Computed values

a SrTiO$_3$–SrHfO$_3$ perovskite superlattice with (001) orientation (1 and 1 cation planes in turn, stress-free, space group Pc, pseudocubic axes a ≤ b, single domain at 0 K and fixed strain) was studied in PBEsol (remark: the same calculation in r2SCAN+rVV10 missed its lab check; the cell is polar, so this may be a frozen ferroelectric's response; its symmetry isn't settled; omits the quantum motion that keeps real SrTiO3 non-polar), where its mean static permittivity equals 49.3, its static permittivity normal to the layers equals 49.2, its static permittivity along a equals 49.3, its static permittivity along b equals 49.3 and its static permittivity along c equals 49.1.